Calculated properties

SrCa3V2O8 (space group Amm2)
functional: DFT (PBEsol)
net moment: 0.1 μB per atom